Calculated properties

At the DD-PBE0 on HSE06 geometries level, the Sn_Si-Zn_Si associate in Si (charge -1, spin 1/2, about C3v symmetry, nucleus: Si with 4 Si at 2.35 to 2.36 Å, 7.67 Å from the atom with the most spin, mean of 3 alike) (remark: the isotropic part lacks core polarization) shows a ²⁹Si a_iso of -8.57 MHz and an anisotropic part b of the silicon-29 hyperfine interaction (where A∥ = a + 2b) of -1.80 MHz.

At the r2SCAN+rVV10 level, the reaction [C4H10O3P]* + Mo(cht)(CO)3 → [C4H10O3P]Mo(cht)(CO)2* + CO (Mo(cht)(CO)3 = tricarbonyl(cycloheptatriene)molybdenum) at a full inhibitor layer of butylphosphonic acid (bound by BuPO3H2 + OH* → PC4H10O3* + H2O; 3.4 per nm²) on a-SiO2 (4.1 OH/nm²) (supercell area of 1.45 nm²) (remark: not checked against measurements; one patch of a glass that a learned potential made; the separated products may be too high; the slab has a lower form) shows an overall reaction energy, separated reactants to separated products of 1.33 eV.

At the r2SCAN meta-GGA level, an O atom (neighbours Ga at 1.85 Å (which has 5 O), Ga at 1.86 Å (5 O), Zn at 1.87 Å (4 O)) in amorphous Ga-Zn-O with Ga:Zn = 2:1 (pristine structure from quench run 2) (remark: not checked against measurements; a learned potential made the glass) shows a ΔEB(O 1s, initial state) with respect to the pristine-film O average of -0.40 eV.

At the transition-state theory on optB88-vdW//r2SCAN+rVV10 level, the reaction C4H12NSi* + H2O → C4H13NOSi + H* at a full inhibitor layer of bis(dimethylamino)dimethylsilane (bound by SiMe2(NMe2)2 + H* → SiC4H12N* + C2H7N; 2.0 per nm²) on a-TiO2 (4.1 OH/nm²) (in-plane cell area 1.46 nm², pressure of the gas 10 Pa) (remark: r2SCAN+rVV10 missed its lab check on layers' densities and losses; one patch of a glass that a learned potential made; the loss may only thin the layer; with estimated vibrations) shows a log10 of the site-normalized net reaction rate in s⁻¹ at 150 °C, with competing channels neglected of -6.6, a log10 of the site-normalized net reaction rate in s⁻¹ at 250 °C, with competing channels neglected of -5.3, a log10 of the site-normalized net reaction rate in s⁻¹ at 350 °C, with competing channels neglected of -4.5 and a log10 of the site-normalized net reaction rate in s⁻¹ at 450 °C, with competing channels neglected of -4.0.

According to PBE0-D3(BJ), the gas-phase reaction ZnHCl → ZnCl + H has a R(Zn-H_LG) in the reactant, LG = leaving group of 1.502 Å, a sum of Wiberg-Mayer bond orders to the leaving ligand of 0.66, a relaxed force constant of the dissociating bond of 242 N/m, a Q_Bader(L), L = leaving ligand, reactant geometry of -0.29 e and an electronic dissociation energy to unrelaxed fragments of 334 kJ/mol.

At the rev-vdW-DF2 level, the reaction Co(CH3C(O)CHC(CH2)O)(acac)2* → Co(acac)2* + CH3C(O)CHC(CH2)O* on Al/Co-terminated CoAl(110) (acac: acetylacetonate) (remark: this method missed its lab check; close to its periodic image, so may depend on the cell's size; no saddle was found on the path) shows an E_max(proposed path) − E(adsorbed reactant) of 0.19 eV.

At the rev-vdW-DF2//r2SCAN+rVV10 level, BH3 on fluorinated m-HfO2(-111), surface F density 18.3 × 10¹⁴ cm⁻² (molecular adsorption, coverage 0.76 nm⁻²) (remark: not checked against measurements; the surface is metastable, as it has a lower form) shows an adsorption energy E_ads, with ½ E(B2H6) as the adsorbate reference of 0.35 eV.

According to LAK with a full core hole on r2SCAN geometries, an O atom (neighbours Ga at 1.84 Å (which has 4 O), Zn at 2.02 Å (4 O), In at 2.09 Å (6 O)) in amorphous InGaZnO4 of low density (4.75 g/cm³) (defect-free, quenched sample 3, 1 eV broadening, energy scale calibrated to ZnO's measured peak) (remark: not checked against measurements; a learned potential made the glass) has an O K-edge absorption cross section at the 1st of 4 peaks of 0.75 Mb, a X-ray absorption cross-section σ at the 2nd of 4 O K-edge peaks of 0.89 Mb, a σ_abs at the 3rd of 4 O K-edge peaks of 0.56 Mb and an O K-edge XAS peak cross-section (peak 4 of 4) of 0.43 Mb.

According to r2SCAN + Landauer transport, Al at the (10-13)[1-210] symmetric tilt grain boundary in hcp Ru (substituting for Ru, 4.5 solute atoms per nm²) (remark: this method missed its lab check on pure metals' clean boundaries; may not be converged) has a ΔγGB (specific resistance change from the clean GB) of 0.329 fΩ m², a RA of 0.648 fΩ m², a mean electron reflection probability of 53.3 % and a Landauer conductance divided by cross-sectional area of 0.8229 ×10¹⁵ S/m².

According to DFT-LDA, Ti-substituted HfO2 with the tetragonal P42/nmc structure and an Ti cation fraction of 3.12% (zero pressure, one Hf31TiO64 SQS) (remark: the same calculation in r2SCAN+rVV10 missed its lab check) has an energy difference from the polar Pca2_1 phase, E − E(Pca2_1) of 62.7 meV per formula unit.

At the HSE06 ΔSCF on r2SCAN geometries level, a Ga atom (neighbours O at 1.84, 1.84 and 1.87 Å; H at 1.55 Å; nearest metal Ga at 3.11 Å; 1.55 Å from the defect) at interstitial H (charge -1; as H on metal; nearest metals Ga at 1.5 Å, In at 1.9 Å, In at 3.1 Å, Ga at 3.2 Å and Ga at 3.2 Å) in amorphous In-Ga-O with In:Ga = 1:1 (remark: not checked against measurements; a learned potential made the glass; usually not the lowest form at this charge; without the cell's charged background, about 0.2 eV higher per unit of positive charge) shows a Ga 2p XPS binding energy shift vs. the mean over Ga atoms in the defect-free film of -0.27 eV.

At the r2SCAN+rVV10 on rescaled rev-vdW-DF2 geometries level, In substituting for one Si atom at a depth of 0.4 Å in Si-terminated NbSi2(10-12) (remark: the same calculation in rev-vdW-DF2 missed its lab check on pure metals) shows an E_form(In_Si) with respect to InH3(g) − 3/2 H2(g) and solid Si of -1.79 eV and a seg. energy (ref. like site at depth 4.1 Å, negative favors this site) of -1.58 eV.

According to B2GP-PLYP-D3(BJ)//ωB97X-D3(BJ), BClBr⁻ formation by electron attachment to gas-phase BCl2Br with loss of a neutral chlorine atom (remark: not checked against measurements) has an Eth (thermochemical, 0 K) of 3.61 eV.

According to HSE06 ΔSCF on r2SCAN+rVV10 geometries, a Cl atom (bonded to Zn; accepting an H bond from O; one of 2 alike) of intact adsorbed ZnCl2 on hydroxyl-terminated α-Al2O3(0001) at a bridging OH coverage of 15.3 nm⁻² (at a coverage of 0.73/nm²) (remark: not checked against measurements) has a ΔBE(Cl 2p3/2) vs. Cl bonded to Zn in ZnCl2(g) of -3.61 eV.

According to r2SCAN meta-GGA, bulk GaAs (F-43m) in which 3.12% of the gallium sites are occupied by germanium (impurity density 6.9×10²⁰ cm⁻³) (neutral dopants on a regular lattice, r2SCAN cell of the dopant-free crystal) (remark: not checked against measurements) has a shift of the Fermi level relative to the conduction band edge due to spin-orbit coupling (rigid-band undoped host, same electron count) of -0.001 eV.

At the r2SCAN meta-GGA level, an O atom (bonded to 1 In, 1 Ga and 1 Zn; 3.63 Å from the defect) at an O vacancy holding one H (charge +1; as H on metal; the missing O was bonded to 3 Ga and 1 Zn; nearest metals Ga at 1.8 Å, Ga at 2.2 Å, Ga at 2.3 Å, Zn at 2.3 Å and Ga at 2.9 Å) in amorphous multicomponent oxide with In, Ga and Zn cations in a mole ratio of 1:3:2 (remark: such values missed their lab check; a learned potential made the glass) shows a C_Q(¹⁷O) of 3.30 MHz and an asymmetry parameter η of the electric field gradient tensor of 0.44.